CuAl4InO8 (space group R3m) by GGA-PBEsol => electron effective mass m* 0.41 m₀
BaBi2O6 (space group P-31m) by MN12-L => electron effective mass m* 0.40 m₀
KNaCdSe2 (space group I-4m2) by r2SCAN+D3(BJ) => electron effective mass m* 0.20 m₀
Li3Zr3PdPt2Ga3 (space group Imm2) by optB88-vdW (remark: doubtful) => electron effective mass m* 1.60 m₀
KLiZnTe2 (space group P3m1) by r²SCAN => electron effective mass m* 0.16 m₀
RbSnInBr2Cl4 (space group C2) by r²SCAN => electron effective mass m* 1.08 m₀
Cs3La2ScS6 (space group Cm) by GGA-PBEsol (remark: doubtful) => electron effective mass m* 0.69 m₀
Au2CrInO4 (space group C2/m) by r²SCAN (remark: not the ground state) => electron effective mass m* 0.55 m₀
KNa3O2 (space group P-4m2) by r2SCAN+D4 => electron effective mass m* 0.38 m₀
PtClBr3 (space group Cc) by r2SCAN+D3(BJ) => electron effective mass m* 2.15 m₀
GaAlB2N4 (space group R3m) by M11-L => electron effective mass m* 0.46 m₀
Ca3SnSe4 (space group Cmmm) by GGA-PBEsol (remark: doubtful) => electron effective mass m* 0.41 m₀